According to HSE06, the (110) MoTa2 surface in I4/mmm, no. 139 (t_film = 4.5 Å) (remark: doubtful) has a N(E) within ~0.2 eV of EF of 0.778 states/eV per atom.
According to HSE06, the (10-10) Al2Ti surface in P63/mmc, no. 194 (t_film = 4.4 Å) has a N(E) within ~0.2 eV of EF of 0.547 states/eV per atom.
At the HSE06 level, AgMnSe2 in R3m, no. 160 (remark: not the ground state) shows a N(E) within ~0.2 eV of EF of 0.284 states/eV per atom, a spin polarisation near the Fermi level of 99.98 % and a largest atomic spin magnetic moment of 4.171 μ_B.
At the WC level, the (110) AlMoNi2 surface in P4/mmm, no. 123 (t_film = 3.8 Å) shows a N(E) within ~0.2 eV of EF of 0.826 states/eV per atom.
At the r2SCAN+SOC level, the (110) C5Hf4Zr surface in I4/mmm, no. 139 (t_film = 9.2 Å) shows a N(E) within ~0.2 eV of EF of 0.138 states/eV per atom.
According to BEEF-vdW, the (010) AlAu2 surface in Cmc21, no. 36 (t_film = 13.3 Å) has a N(E) within ~0.2 eV of EF of 0.275 states/eV per atom.
At the r2SCAN+rVV10 level, the (110) MgNiSi surface in Pnma, no. 62 (t_film = 10.1 Å) shows a N(E) within ~0.2 eV of EF of 0.447 states/eV per atom.
According to HISS, Mo2Nb in I4/mmm, no. 139 has a N(E) within ~0.2 eV of EF of 0.334 states/eV per atom and a mean Fermi velocity ⟨vF⟩ of 9.334 10⁵ m/s.
According to PBEsol, the (11-20) surface of CoAg3Cu2 in P3m1 (5.4 Å film) has a N(E) within ~0.2 eV of EF of 0.482 states/eV per atom and a largest atomic spin magnetic moment of 1.818 μ_B.
According to rev-vdW-DF2, Hf2TiSe4Te2 in Cm has a N(E) within ~0.2 eV of EF of 0.264 states/eV per atom.
At the r2SCAN level, a (010)-oriented slab of BaFeO5Sr2 (film thickness ~12 Å, plane indexed on the ordered lattice, Se replacing the outermost O atoms) (remark: doubtful) shows a N(E) within ~0.2 eV of EF of 0.149 states/eV per atom and a spin polarisation near the Fermi level of 18.60 %.
According to PBEsol, the (100) Fe2MnNi surface in I4/mmm, no. 139 (t_film = 3.5 Å) has a N(E) within ~0.2 eV of EF of 1.064 states/eV per atom, a spin polarisation near the Fermi level of -65.75 % and a largest atomic spin magnetic moment of 3.755 μ_B.